ScMgCu10 in Pmmm, orthorhombic by r2SCAN meta-GGA -> absolute value of the nuclear quadrupole coupling constant of magnesium 7.98 MHz, highest NQR transition frequency for Mg 2.39 MHz
C4H5ErN2O7S in P2_1/c, monoclinic by r2SCAN+rVV10 -> hole density-of-states effective mass 3.3 m_e, effective density of states for holes at room temperature 1.5e+20 cm⁻³, E(VB) − E(VB−1) 0.02 eV
SmPd2Ge2 in I4/mmm by r2SCAN meta-GGA -> mean Bader atomic volume of samarium 18.9 Å³, mean Bader atomic volume of palladium 19.0 Å³, mean Bader atomic volume of germanium 17.9 Å³
BiMnSnO6 in Pc by r2SCAN+U -> atomic volume 12.1 Å3/atom
CsTlSe in P4/nmm, tetragonal by r2SCAN+rVV10 -> in-plane (ab) hole effective mass 1.0 m_e, hole eff. mass (c direction) 9.5 m_e
La8Si5ON14 in P-1, triclinic by r2SCAN meta-GGA -> average QTAIM charge of La 1.96 e, average QTAIM charge of Si 3.14 e, average QTAIM charge of O -1.58 e, average QTAIM charge of N -2.13 e
K2NiPd3F12 in P1 by r2SCAN+U -> Vzz(Ni) -3.18 ×10²¹ V/m², quadrupole asymmetry parameter for nickel 0.43, absolute value of the nuclear quadrupole coupling constant of nickel 12.5 MHz, highest NQR transition frequency for Ni 6.42 MHz
Sr3In8Ge3 in Immm, orthorhombic by r2SCAN meta-GGA -> ε2^inter(3 eV) 13, ε2^inter(5 eV) 3.8